Calculated properties

transition-state theory on RPBE with r2SCAN+rVV10's prefactor gives an O adatom on Cu(100) (remark: the same calculation in r2SCAN+rVV10 missed its lab check on barriers) a k<sub>hop</sub> per path along the easiest direction (T = 25 °C) of 61 s⁻¹, a k<sub>hop</sub> per path along the easiest direction (T = 100 °C) of 9700 s⁻¹, a k<sub>hop</sub> per path along the easiest direction (T = 250 °C) of 3.1e+06 s⁻¹ and a k<sub>hop</sub> per path along the easiest direction (T = 400 °C) of 7.6e+07 s⁻¹. transition-state theory on PBEsol with r2SCAN+rVV10's prefactor predicts that a single Cu adatom on Ru(0001) covered by one pseudomorphic Mo layer (remark: not checked against measurements; the added element's arrangement is assumed; only a scale, as the barrier is under 3 kT) has a k<sub>hop</sub> per path along the easiest direction (T = 100 °C) of 1.1e+11 s⁻¹, a k<sub>hop</sub> per path along the easiest direction (T = 250 °C) of 2.5e+11 s⁻¹ and a k<sub>hop</sub> per path along the easiest direction (T = 400 °C) of 3.8e+11 s⁻¹.